Within MS-B86bl, the neutral v_Mg defect in Mg₂CrCo₃S₈ (space group R-3m) (28-atom simulation cell, with respect to the elemental phases) (remark: not the ground state; doubtful: it includes the strain energy of another functional's geometry) is found to have a formation energy E_f of 3.9 eV.

A neutral H interstitial in Nb5Ge2Sb (space group I4/mcm) (32-atom cell, from the pure elements) was studied in rev-vdW-DF2 (remark: doubtful: it includes the strain energy of another functional's geometry), where its formation energy E_f equals -0.5 eV.

Within SevenNet-l3i5 (machine-learned potential), a neutral Ni vacancy (site 1 of 5) in Ni7Sn8 (space group P2/m) (30-atom cell, Ni-rich) is found to have a formation energy E_f of 0.3 eV.

Within r2SCAN+D3(BJ), the neutral Sc_Bi defect (site 2 of 2) in NaScBi₂O₆ (space group R3) (30-atom simulation cell, with respect to the elemental phases) is found to have a formation energy E_f of -6.2 eV.

Within DFT (PBEsol), the neutral Oᵢ defect in high-pressure hexagonal dilithium carbonate (36-atom simulation cell, with respect to the elemental phases) is found to have a formation energy E_f of 2.7 eV.

The neutral v_Se defect (site 2 of 2) in Cd₆SSe₅ (space group P31m) (36-atom simulation cell, with respect to the elemental phases) was studied in r2SCAN+D4 (remark: doubtful: it includes the strain energy of another functional's geometry), where its formation energy E_f equals 3.3 eV.

Within BLYP, the neutral v_Tl defect in TlSbO₃ (space group R-3) (30-atom simulation cell, with respect to the elemental phases) (remark: doubtful: it includes the strain energy of another functional's geometry) is found to have a formation energy E_f of 3.0 eV.

Within DFT-LDA, the neutral v_Sc defect (site 2 of 4) in ordered Sc₀.₈₇₅Ga₀.₁₂₅N (space group C2/m) (32-atom simulation cell, with respect to the elemental phases) (remark: doubtful: it includes the strain energy of another functional's geometry) is found to have a formation energy E_f of 10.0 eV.

Within DFT (PBEsol), the neutral v_Ca defect in Ca₂PdCu₄Ge₃ (space group P-4m2) (30-atom simulation cell, with respect to the elemental phases) (remark: doubtful) is found to have a formation energy E_f of 3.6 eV.

Within MACE-MPA-0 (machine-learned potential), a neutral Ge vacancy (site 2 of 3) in ScGe2 (space group C2/c) (48-atom cell, Ge-rich) is found to have a formation energy E_f of 1.1 eV.

Within r2SCAN+D3(BJ), the neutral v_Pd defect (next to 12 Pd) in Pd₅Si (space group Cmcm) (36-atom supercell, Si-rich conditions) is found to have a formation energy E_f of 0.9 eV.

A neutral O interstitial in Ca2PbI6 (space group P-31m) (27-atom cell, from the pure elements) was studied in MACE-MPA-0+D3(BJ) (machine-learned potential), where its formation energy E_f equals -0.9 eV.

Within optPBE-vdW, the neutral Mo_Pt defect in NbMo₂Pt (space group P4₂/mmc) (32-atom simulation cell, with respect to the elemental phases) (remark: doubtful: it includes the strain energy of another functional's geometry) is found to have a formation energy E_f of 0.8 eV.

The neutral v_Ti defect (site 2 of 2) in ordered Hf₀.₂Ti₀.₈C (space group C2/m) (30-atom simulation cell, with respect to the elemental phases) was studied in rev-vdW-DF2 (remark: doubtful: it includes the strain energy of another functional's geometry), where its formation energy E_f equals 9.0 eV.

Within DFT (PBEsol), a neutral Pt vacancy in FePtNi2 (space group P4/mmm) (32-atom cell, from the pure elements) is found to have a formation energy E_f of 2.4 eV.

The neutral v_Pb defect (site 1 of 6) in ordered PbS₀.₅Se₀.₅ (space group Pm) (24-atom simulation cell, with respect to the elemental phases) was studied in PET-OMat-S (machine-learned potential), where its formation energy E_f equals 2.1 eV.